DFT results

BH* + * → B* + H* on Mo(111), with * a surface site by rev-vdW-DF2 (remark: this method missed its lab check) → activation barrier from the adsorbed reactant 0.48 eV
reaction Ru(CH3)Cp(CO)2* → Ru(cyclo[CCHCHCHCH])(CH3)(CO)2* + H* on Ru(0001) by RPBE//rev-vdW-DF2 (remark: it probably has a faster way to split) → activation barrier from the adsorbed reactant 0.37 eV, energy of the transition state relative to the gas-phase reactant -0.04 eV